Calculated properties

Within SevenNet-l3i5 (machine-learned potential), Cr8B3C (P422) is found to have a mean atomic volume of 9.3 A^3/atom.
GeSiC (Cm, No. 8) was studied in DFT-PBEsol, where its mean atomic volume equals 14.1 A^3/atom.
Ba₂Se₃ (barium selenide) (Cmc2₁, No. 36) was studied in DFT-PBEsol, where its mean atomic volume equals 31.4 A^3/atom.
Cs₄Te₅Se (Cm, No. 8) was studied in PET-OMAD-S+D3(BJ) (machine-learned potential), where its mean atomic volume equals 38.2 A^3/atom.